When a free-standing (001) nanofilm (thickness 0.57 nm) of tantalum phosphide in I4_1md (4 atomic planes, different top and bottom terminations (top: Ta), ordered array of 9 Cl adatoms per nm² on the upper surface) is calculated with DFT-r2SCAN (remark: not checked against measurements; for the clean film: magnetic here, unlike the bulk, perhaps spuriously), the chlorine adsorption energy ΔE_ads per adatom (referenced to ½ Cl2, negative if favorable, without zero-point correction) is -3.63 eV.